Computed values

Crystal  Symmetry  System  Functional  Remark  Net spin on all the Ga atoms [electrons]  Net spin on all the In atoms [electrons]  Net spin on all the O atoms [electrons]  Net spin on all the Zn atoms [electrons]
monoclinic InGaZnO4 (IGZO)  P2/m  interstitial Ga, Ga and Zn ordered in rows, charge +2, spin 1/2, about Cs symmetry  DD-PBE0 on HSE06 geometries  this charge is never the stable one  0.17  0.23  0.58  0.02